DFT (PBE) gives In₂SbBi(112̄0) surface (R3m) (d_slab = 4.8 Å) an average nearest-neighbor distance of 2.867 Å, a height difference between the highest and lowest nuclei in the film of 3.204 Å and a shortest nearest-neighbor distance of 2.836 Å.
DFT (PBE) predicts that Fe₂Co₃(001) surface (I4/mmm) (d_slab = 7.1 Å) has an average nearest-neighbor distance of 2.401 Å, a height difference between the highest and lowest nuclei in the film of 5.492 Å and a shortest nearest-neighbor distance of 2.383 Å.
DFT (PBE) predicts that Be₃ZnS₂Te₂(112̄0) surface (R3m) (d_slab = 9.6 Å) has an average nearest-neighbor distance of 2.223 Å, a height difference between the highest and lowest nuclei in the film of 8.424 Å and a shortest nearest-neighbor distance of 2.018 Å.
DFT (PBE) gives PdNi(100) surface (Pmmn) (d_slab = 5.4 Å) an average nearest-neighbor distance of 2.481 Å, a height difference between the highest and lowest nuclei in the film of 4.103 Å and a shortest nearest-neighbor distance of 2.443 Å.
DFT (PBE) gives hexagonal YPdAl(101̄0) surface (P6̄2m) (d_slab = 18.6 Å) an average nearest-neighbor distance of 2.758 Å, a height difference between the highest and lowest nuclei in the film of 17.22 Å and a shortest nearest-neighbor distance of 2.633 Å.
DFT (PBEsol) gives CoNiSi₄(100) surface (Pmmn) (d_slab = 5.7 Å) an average nearest-neighbor distance of 2.292 Å, a height difference between the highest and lowest nuclei in the film of 3.859 Å and a shortest nearest-neighbor distance of 2.274 Å.
DFT (PBE) predicts that beta-silicon nitride(0001) surface (P6₃/m) (d_slab = 4.4 Å) has an average nearest-neighbor distance of 1.675 Å, a height difference between the highest and lowest nuclei in the film of 3.613 Å and a shortest nearest-neighbor distance of 1.616 Å.
DFT (PBE) predicts that titanium orthosilicate(010) surface (Cmmm) (d_slab = 9.5 Å) has an average nearest-neighbor distance of 1.841 Å, a height difference between the highest and lowest nuclei in the film of 8.731 Å and a shortest nearest-neighbor distance of 1.728 Å.
DFT (PBEsol) predicts that Nb₂AsP(100) surface (Imm2) (d_slab = 10.1 Å) has an average nearest-neighbor distance of 2.485 Å, a height difference between the highest and lowest nuclei in the film of 8.644 Å and a shortest nearest-neighbor distance of 2.367 Å.
DFT (PBE) predicts that indium disilicate(110) surface (C2/m) (d_slab = 5.2 Å) has an average nearest-neighbor distance of 1.736 Å, a height difference between the highest and lowest nuclei in the film of 4.236 Å and a shortest nearest-neighbor distance of 1.645 Å.
DFT (PBEsol) gives TaNbW₂Mo₂(010) surface (Amm2) (d_slab = 4.5 Å) an average nearest-neighbor distance of 2.598 Å, a height difference between the highest and lowest nuclei in the film of 2.322 Å and a shortest nearest-neighbor distance of 2.522 Å.
PBE+D3(BJ) predicts that a sheet of WMoS4 (C2/m) (3 layers) has an average nearest-neighbor distance of 2.403 Å, an out-of-plane distance between the outermost atoms of 15.29 Å and an avg. interlayer spacing of 6.072 Å.
DFT (PBE) gives Cd₂SSe(112̄0) surface (R3m) (d_slab = 4.3 Å) an average nearest-neighbor distance of 2.520 Å, a height difference between the highest and lowest nuclei in the film of 2.733 Å and a shortest nearest-neighbor distance of 2.484 Å.
DFT (PBEsol) gives scandium aluminate(100) surface (C2/m) (d_slab = 6.2 Å) an average nearest-neighbor distance of 1.829 Å, a height difference between the highest and lowest nuclei in the film of 4.048 Å and a shortest nearest-neighbor distance of 1.767 Å.
DFT (r2SCAN) gives TiWAgCu₂(110) surface (I4mm) (d_slab = 5.7 Å) an average nearest-neighbor distance of 2.608 Å, a height difference between the highest and lowest nuclei in the film of 4.113 Å and a shortest nearest-neighbor distance of 2.515 Å.
DFT (PBEsol) gives TlGaPAs(112̄0) surface (R3m) (d_slab = 6.2 Å) an average nearest-neighbor distance of 2.421 Å, a height difference between the highest and lowest nuclei in the film of 4.708 Å and a shortest nearest-neighbor distance of 2.311 Å.
DFT (r2SCAN) predicts that Ti₂VN₃(001) surface (I4/mmm) (d_slab = 6.3 Å) has an average nearest-neighbor distance of 2.029 Å, a height difference between the highest and lowest nuclei in the film of 4.337 Å and a shortest nearest-neighbor distance of 1.955 Å.
DFT (PBEsol) predicts that the (100) surface of orthorhombic NiGe (Pnma) (5.3 Å film) has an average nearest-neighbor distance of 2.327 Å, a height difference between the highest and lowest nuclei in the film of 4.688 Å and a shortest nearest-neighbor distance of 2.293 Å.
DFT (PBEsol) gives tetragonal Ba122(100) surface (I4/mmm) (d_slab = 3.9 Å) (remark: doubtful) an average nearest-neighbor distance of 2.443 Å, a height difference between the highest and lowest nuclei in the film of 3.422 Å and a shortest nearest-neighbor distance of 2.239 Å.
DFT (PBEsol) gives GaAlNAs(112̄0) surface (P3m1) (d_slab = 5.4 Å) an average nearest-neighbor distance of 2.003 Å, a height difference between the highest and lowest nuclei in the film of 4.538 Å and a shortest nearest-neighbor distance of 1.810 Å.
DFT (PBE) predicts that L12 PdCu₃(111) surface (Pm3̄m) (d_slab = 4.3 Å) has an average nearest-neighbor distance of 2.580 Å, a height difference between the highest and lowest nuclei in the film of 2.105 Å and a shortest nearest-neighbor distance of 2.572 Å.
DFT (PBEsol) gives cobalt ditelluride(010) surface (Pnnm) (d_slab = 9.3 Å) an average nearest-neighbor distance of 2.471 Å, a height difference between the highest and lowest nuclei in the film of 8.074 Å and a shortest nearest-neighbor distance of 2.410 Å.
DFT (PBE) gives VWC(100) surface (Pmn2₁) (d_slab = 7.4 Å) an average nearest-neighbor distance of 2.012 Å, a height difference between the highest and lowest nuclei in the film of 6.112 Å and a shortest nearest-neighbor distance of 1.931 Å.
DFT (PBEsol) gives the (11-20) surface of wurtzite CdS (P63mc) (6.2 Å film) an average nearest-neighbor distance of 2.470 Å, a height difference between the highest and lowest nuclei in the film of 4.388 Å and a shortest nearest-neighbor distance of 2.440 Å.
DFT (PBEsol) predicts that HfVN₂(112̄0) surface (P6̄m2) (d_slab = 5.9 Å) has an average nearest-neighbor distance of 1.988 Å, a height difference between the highest and lowest nuclei in the film of 4.539 Å and a shortest nearest-neighbor distance of 1.883 Å.
DFT (PBEsol) predicts that TiW(100) surface (Cmmm) (d_slab = 7.8 Å) has an average nearest-neighbor distance of 2.624 Å, a height difference between the highest and lowest nuclei in the film of 6.164 Å and a shortest nearest-neighbor distance of 2.567 Å.
DFT (r2SCAN) gives TiGeO₄(010) surface (Cmmm) (d_slab = 6.4 Å) an average nearest-neighbor distance of 1.844 Å, a height difference between the highest and lowest nuclei in the film of 5.939 Å and a shortest nearest-neighbor distance of 1.787 Å.
DFT (PBEsol) gives NaMoSO(112̄0) surface (R3m) (d_slab = 6.1 Å) an average nearest-neighbor distance of 2.150 Å, a height difference between the highest and lowest nuclei in the film of 5.474 Å and a shortest nearest-neighbor distance of 1.963 Å.
DFT (PBEsol) gives the (110) surface of chalcopyrite MgSiN2 (I-42d) (8.1 Å film) an average nearest-neighbor distance of 1.792 Å, a height difference between the highest and lowest nuclei in the film of 6.918 Å and a shortest nearest-neighbor distance of 1.642 Å.
PBE+D3(BJ) gives a freestanding sheet of In₂TeSe (R3m) (1 monolayer) an average nearest-neighbor distance of 2.753 Å, an out-of-plane distance between the outermost atoms of 5.493 Å and a lattice constant a of 4.167 Å.
DFT (LDA) predicts that silver indium telluride(110) surface (I4̄2d) (d_slab = 4.5 Å) has an average nearest-neighbor distance of 2.683 Å, a height difference between the highest and lowest nuclei in the film of 3.213 Å and a shortest nearest-neighbor distance of 2.645 Å.
DFT (PBE) gives Si₃C₂Ge(100) surface (I4̄m2) (d_slab = 8.2 Å) an average nearest-neighbor distance of 1.961 Å, a height difference between the highest and lowest nuclei in the film of 8.094 Å and a shortest nearest-neighbor distance of 1.815 Å.